DFT results

crystal, symmetry, functional, Sommerfeld constant γ from r2SCAN [mJ/(mol K²)]
Ti2ScN3, "P-3m1, #164", r2SCAN with the coupling to phonons, 6.97
Ni2MgLaGe2, "P-3m1, #164", r2SCAN with the coupling to phonons, 18.87
Ca2NiPd2, Immm, r2SCAN with the coupling to phonons, 4.36
Al4CaSr, "F-43m, #216", r2SCAN with the coupling to phonons, 8.52
LuPtAl, P-62m, r2SCAN with the coupling to phonons, 5.05
Ta3Mo5, Immm, r2SCAN with the coupling to phonons, 9.92
CoHoGe3, "I4mm, #107", r2SCAN with the coupling to phonons, 4.46
TaGe, "Pnma, #62", r2SCAN with the coupling to phonons, 8.43
AuCu3-type In3Sc, -, r2SCAN with the coupling to phonons, 7.95
Zr6ON5, "C2/m, #12", r2SCAN with the coupling to phonons, 20.94
AlAg3, "R3, #146", r2SCAN with the coupling to phonons, 1.71
Cd2Hg, "I4/mmm, #139", r2SCAN with the coupling to phonons, 3.63